DFT (r2SCAN) run on amorphous In-Ga-Zn oxide (In:Ga:Zn = 4:2:3), In atom (bonded to 5 O; 3.81 Å from the defect) at an O vacancy (charge 0; the missing O was bonded to 3 In and 1 Zn; nearest metals In at 1.8 Å, Zn at 1.8 Å, In at 2.5 Å, In at 3.1 Å and Zn at 3.6 Å) (remark: such values missed their lab check, which had only other elements; a learned potential made the glass) finished: quadrupole coupling C_Q of ¹¹⁵In = 270 MHz, field-gradient asymmetry η = 0.59
HSE06 on r²SCAN geometries run on amorphous InGaZnO4, In atom (bonded to 5 O; 2.57 Å from the defect) at interstitial H (charge +1; as a hydroxyl; nearest metals In at 2.6 Å, Ga at 2.7 Å, Zn at 2.7 Å, Zn at 2.8 Å and Ga at 3.0 Å) (remark: such values missed their lab check, which had only other elements; a learned potential made the glass) finished: quadrupole coupling C_Q of ¹¹⁵In = -249 MHz
HSE06 on r²SCAN geometries run on amorphous indium gallium zinc oxide with an atomic ratio of In:Ga:Zn = 3:2:1, In atom (bonded to 6 O; 3.74 Å from the defect) at an O vacancy holding two H (charge 0; as two H on metals; the missing O was bonded to 2 In, 1 Ga and 1 Zn; nearest metals Zn at 1.9 Å, Ga at 2.1 Å, In at 2.5 Å, In at 3.1 Å and In at 3.6 Å) (remark: such values missed their lab check, which had only other elements; a learned potential made the glass) finished: quadrupole coupling C_Q of ¹¹⁵In = 136 MHz
HSE06 on r²SCAN geometries run on amorphous indium gallium zinc oxide with an atomic ratio of In:Ga:Zn = 2:1:1, In atom (bonded to 6 O at 2.05 to 2.63 Å), undefected host, quenched structure no. 4 (remark: such values missed their lab check, which had only other elements; a learned potential made the glass) finished: quadrupole coupling C_Q of ¹¹⁵In = -223 MHz
DFT (r2SCAN) run on amorphous indium gallium zinc oxide with an atomic ratio of In:Ga:Zn = 3:1:2, In atom (bonded to 6 O; to 5 O without the defect; 3.77 Å from the defect) at interstitial H (charge +1; as a hydroxyl; nearest metals In at 2.6 Å, In at 2.7 Å, Ga at 2.9 Å, In at 3.0 Å and Ga at 3.1 Å) (remark: such values missed their lab check, which had only other elements; a learned potential made the glass) finished: quadrupole coupling C_Q of ¹¹⁵In = -420 MHz, field-gradient asymmetry η = 0.29
LAK on r²SCAN geometries run on amorphous In-Ga-Zn oxide (In:Ga:Zn = 3:1:1), In atom (bonded to 5 O; 3.67 Å from the defect) at an O vacancy (charge 0; the missing O was bonded to 2 In and 1 Zn; nearest metals In at 1.3 Å, In at 2.2 Å, Zn at 2.8 Å, Ga at 3.2 Å and In at 3.5 Å) (remark: such values missed their lab check, which had only other elements; a learned potential made the glass; includes a lasting rearrangement of the glass) finished: quadrupole coupling C_Q of ¹¹⁵In = -270 MHz
LAK on r²SCAN geometries run on amorphous In2O3, In atom (neighbours O at 2.10, 2.15, 2.20, 2.21, 2.22 and 2.23 Å; nearest metal In at 3.20 Å; 2.76 Å from the defect) at interstitial H (charge +1; as a hydroxyl; nearest metals In at 2.5 Å, In at 2.5 Å, In at 2.6 Å, In at 2.7 Å and In at 2.8 Å) (remark: such values missed their lab check, which had only other elements; a learned potential made the glass) finished: quadrupole coupling C_Q of ¹¹⁵In = -122 MHz, field-gradient asymmetry η = 0.44
DFT (r2SCAN) run on amorphous In-Ga-Zn oxide (In:Ga:Zn = 10:1:1), In atom (bonded to 6 O; 3.62 Å from the defect) at interstitial H (charge +1; as a hydroxyl; nearest metals Zn at 2.2 Å, In at 2.6 Å, In at 2.7 Å, In at 2.8 Å and In at 2.9 Å) (remark: such values missed their lab check, which had only other elements; a learned potential made the glass) finished: quadrupole coupling C_Q of ¹¹⁵In = 133 MHz, field-gradient asymmetry η = 0.47
HSE06 on r²SCAN geometries run on amorphous indium gallium zinc oxide with an atomic ratio of In:Ga:Zn = 5:1:6, In atom (bonded to 6 O at 2.15 to 2.32 Å), undefected host, quenched structure no. 1 (remark: such values missed their lab check, which had only other elements; a learned potential made the glass) finished: quadrupole coupling C_Q of ¹¹⁵In = 113 MHz
LAK on r²SCAN geometries run on amorphous In-Zn oxide (In:Zn = 1:5), In atom (bonded to 5 O; 3.96 Å from the defect) at interstitial H (charge +1; as a hydroxyl; nearest metals Zn at 2.4 Å, Zn at 2.5 Å, Zn at 2.5 Å, Zn at 2.6 Å and Zn at 2.7 Å) (remark: such values missed their lab check, which had only other elements; a learned potential made the glass; includes a lasting rearrangement of the glass) finished: quadrupole coupling C_Q of ¹¹⁵In = -240 MHz
LAK on r²SCAN geometries run on amorphous indium gallium oxide with an atomic In:Ga ratio of 1:1, In atom (bonded to 6 O; 3.76 Å from the defect) at an O vacancy holding two H (charge +2; as one H on metal and a hydroxyl; the missing O was bonded to 1 In and 2 Ga; nearest metals In at 2.0 Å, Ga at 2.2 Å, Ga at 2.2 Å, Ga at 3.2 Å and In at 3.3 Å) (remark: such values missed their lab check, which had only other elements; a learned potential made the glass; the structure isn't a minimum in HSE06; the sign means little, as η is near 1) finished: quadrupole coupling C_Q of ¹¹⁵In = 215 MHz
HSE06 on r²SCAN geometries run on amorphous indium gallium zinc oxide with an atomic ratio of In:Ga:Zn = 2:1:3, In atom (bonded to 6 O at 2.06 to 2.34 Å), undefected host, quenched structure no. 1 (remark: such values missed their lab check, which had only other elements; a learned potential made the glass) finished: quadrupole coupling C_Q of ¹¹⁵In = -164 MHz
LAK on r²SCAN geometries run on amorphous In-Zn oxide (In:Zn = 2:1), In atom (bonded to 5 O; 3.74 Å from the defect) at an O vacancy holding two H (charge 0; as two H on metals; the missing O was bonded to 2 In and 2 Zn; nearest metals In at 2.1 Å, Zn at 2.2 Å, Zn at 2.3 Å, In at 2.3 Å and Zn at 3.3 Å) (remark: such values missed their lab check, which had only other elements; a learned potential made the glass) finished: quadrupole coupling C_Q of ¹¹⁵In = 201 MHz
DFT (r2SCAN) run on amorphous indium gallium zinc oxide with an atomic ratio of In:Ga:Zn = 4:1:1, In atom (bonded to 6 O at 2.12 to 2.46 Å), undefected host, quenched structure no. 2 (remark: such values missed their lab check, which had only other elements; a learned potential made the glass) finished: quadrupole coupling C_Q of ¹¹⁵In = 281 MHz, field-gradient asymmetry η = 0.46
DFT (r2SCAN) run on amorphous indium gallium zinc oxide with an atomic ratio of In:Ga:Zn = 2:1:2, In atom (bonded to 6 O; 2.76 Å from the defect) at an O vacancy holding two H (charge +2; as one H on metal and a hydroxyl; the missing O was bonded to 2 In and 2 Zn; nearest metals In at 2.2 Å, In at 2.6 Å, Zn at 2.7 Å, Zn at 3.0 Å and In at 3.8 Å) (remark: such values missed their lab check, which had only other elements; a learned potential made the glass; the structure isn't a minimum in HSE06) finished: quadrupole coupling C_Q of ¹¹⁵In = 316 MHz, field-gradient asymmetry η = 0.88